DFT results

Ta3Ni [Pm-3n], on the lattice of V3Ni / PBEsol / mean density of states in a window of roughly ±0.2 eV centred on E_F 0.787 states/eV per atom / maximum atom-resolved spin moment 0.000 μB
ScZrCoZn [P4mm], +1.5% shear strain between [001] and [100] / WC / mean density of states in a window of roughly ±0.2 eV centred on E_F 0.776 states/eV per atom / ⟨v_F⟩ 2.591 10⁵ m/s / electron spin polarization in an energy window around E_F 0.70 % / maximum atom-resolved spin moment 0.815 μB
rhombohedral Sc2GaC (scandium gallium carbide) [R3m, rhombohedral], on the lattice of Ti2GaC / r2SCAN+SOC / mean density of states in a window of roughly ±0.2 eV centred on E_F 0.528 states/eV per atom / ⟨v_F⟩ 3.592 10⁵ m/s
tetragonal LaZn3Si (lanthanum zinc silicide) [I4mm, tetragonal] / WC / mean density of states in a window of roughly ±0.2 eV centred on E_F 0.275 states/eV per atom